{"formula": "chromium manganese arsenide (CrMnAs2)", "case": "film with its surfaces parallel to the (010) planes, with a thickness of about 12 Å, orientation given in the ordered crystal's own axes", "xc": "DFT-PBEsol", "work function Φ [eV]": 3.86}
{"formula": "indium arsenide (InAs)", "case": "film with its surfaces parallel to the (001) planes, roughly 14 angstroms thick", "xc": "MS2", "work function Φ [eV]": 4.66}
{"formula": "TaSeS", "sg": "R3m", "case": "nanosheet, 2-layer", "xc": "PBE+D3(BJ)", "remark": "doubtful", "work function Φ [eV]": 4.58}
{"formula": "Si2CGe", "sg": "P3m1", "case": "(11-20) surface, 5.1 Å film", "xc": "MS2", "work function Φ [eV]": 5.02}
{"formula": "C49 HfSi2", "sg": "Cmcm", "case": "(001) facet, t_film = 7.3 Å", "experiment": "HfSi2 (Cmcm): work function 4.51 eV (298 K)", "xc": "DFT-PBE", "work function Φ [eV]": 4.28}
{"formula": "AsPTe3", "case": "neutral tellurium vacancy (V(Te)) (next to 3 P) in a sheet, supercell of 30 atoms", "xc": "revPBE+D3(BJ)", "remark": "doubtful: the k-mesh, or the interpolation on it, may be too coarse", "work function Φ [eV]": 3.84}
{"formula": "ZrTi4N5", "sg": "Immm", "case": "(001) surface, 7.6 Å film", "xc": "DFT-PBEsol", "work function Φ [eV]": 3.05}
{"formula": "PtPb4", "sg": "Ccce", "case": "(001) surface, 6.7 Å film", "xc": "DFT-PBEsol", "work function Φ [eV]": 3.83}
{"formula": "intermetallic ScAg2", "sg": "I4/mmm", "case": "(110) facet, t_film = 12.6 Å", "xc": "DFT-r2SCAN", "work function Φ [eV]": 4.10}
{"formula": "vanadium tungsten silicide (VW2Si6)", "sg": "Immm", "case": "(010) facet, t_film = 7.8 Å", "xc": "DFT-PBE", "work function Φ [eV]": 4.42}
{"formula": "Pd", "sg": "Fm-3m", "case": "(001) surface, 5.9 Å film", "experiment": "Pd (Fm-3m): work function 5.12 eV (given as minus the chemical potential of the bulk metal)", "xc": "DFT-PBEsol", "work function Φ [eV]": 5.19}
{"formula": "In2GaTe2Se", "sg": "P3m1", "case": "(11-20) facet, t_film = 8.4 Å", "xc": "DFT-PBEsol", "work function Φ [eV]": 4.54}
{"formula": "FeB-type TiSi", "case": "(001) facet, t_film = 4.9 Å", "xc": "rev-vdW-DF2", "work function Φ [eV]": 4.55}
{"formula": "HfTi2N2O", "sg": "I4mm", "case": "(110) facet, t_film = 8.6 Å", "xc": "DFT (LDA)", "work function Φ [eV]": 2.66}
{"formula": "rhenium cobalt boride (ReCoB)", "case": "film with its surfaces parallel to the (100) planes, about 8 Å thick, with palladium in place of the outermost cobalt", "xc": "DFT-PBEsol", "work function Φ [eV]": 5.29}
{"formula": "intermetallic AgCuAl3", "sg": "P3m1", "case": "(11-20) facet, t_film = 8.4 Å", "xc": "SCAN", "work function Φ [eV]": 4.53}